| Compound | Space group | System | Method | Remark | Result | measured |
|---|---|---|---|---|---|---|
| tetragonal Y2O2Te | I4/mmm, #139 | at 2.5 GPa | PBEsol | without LO-TO splitting | highest zone-center phonon 531 cm-1 | - |
| trigonal ordered Mg0.25Hg0.5Zn0.25Te | P3m1, #156 | - | r2SCAN0 | - | computed band gap 1.8 eV | - |
| LiNO3 | R32 | - | MS-B86bl | - | formation energy -0.8 eV/atom | LiNO3 (trigonal, R-3c): formation enthalpy -482.3 kJ/mol, or -0.9997 eV/atom (298 K) |
| tetragonal Pt2IrSi3 | P4/mmm, #123 | - | r2SCAN-L | - | volume 14 Å³/atom | - |
| trigonal Ti3W3Al2C4 | P3m1, #156 | - | AM05 | - | density of states within about 0.4 eV of the Fermi level 0.385 states/eV per atom | - |
| tetragonal Co2TiAl | P4/mmm, #123 | - | SevenNet-0 (machine-learned potential) | - | volume 12 Å³/atom | - |
| CaB2SnO6 | R-3c | - | PBEsol | - | formation energy -2.5 eV/atom | - |
| tetragonal BaScSiF | P4/nmm, #129 | +1.5% biaxial strain in the (100) plane | PBEsol | - | energy relative to the unstrained cell 2.823 meV/atom; mean in-plane stress, positive in tension 1.220 GPa | - |